Computed values

Cd2 S2 Te3 Zn3 (R3m, No. 160), (0001) in-plane biaxial strain of +1.6% by DFT-PBEsol → theoretical Eg 0.16 eV
lead tin selenide (PbSnSe2) (P4/mmm, No. 123) by sX-LDA → theoretical Eg 0.00 eV
magnesium dicarbide (P42/mnm, No. 136) by DFT (LDA) → theoretical Eg 2.25 eV
Cd4Hg4S7Se (P3m1) by r2SCAN-L → theoretical Eg 0.28 eV
B5 N4 P1 (I-4, No. 82) by DFT-PBEsol → theoretical Eg 2.99 eV
V-Cr compound V5Cr (P4/mmm, No. 123) by HISS → theoretical Eg 0.00 eV
rubidium magnesium gold selenide (RbMgAuSe2) (Cmme, No. 67), at the lattice parameters of RbMgAuTe2 by SOGGA → theoretical Eg 1.76 eV
cesium rubidium lithium telluride (CsRbLi2Te2) (P4mm, No. 99), at the lattice parameters of CsRbLi2Se2 by PBE0 → theoretical Eg 3.60 eV
sodium hydroselenide (C2, No. 5), at the lattice parameters of NaHS by EV93 → theoretical Eg 3.13 eV
barium calcium sulfide (BaCaS2) (R-3m, No. 166), (0001)-plane biaxial strain: +1.6%, cell clamped out of plane by DD-r2SCANH → theoretical Eg 3.85 eV
Ca-La-Cu-Ga compound CaLaCuGa (F-43m, No. 216) by hybrid DFT (HSE06) → theoretical Eg 0.00 eV
monocalcium gallate (P21/m, No. 11), at the lattice parameters of CaAl2O4 by hybrid DFT (HSE06) → theoretical Eg 5.93 eV
Ca4Ni (Pm-3m) by hybrid DFT (HSE06) → theoretical Eg 0.00 eV
Hg3 Se1 Te3 Zn1 (R3m, No. 160) by hybrid DFT (HSE06) → theoretical Eg 0.45 eV
Ti2GaO (R3m) by hybrid DFT (HSE06) → theoretical Eg 0.00 eV
CaPtP (I41md) by hybrid DFT (HSE06) → theoretical Eg 0.00 eV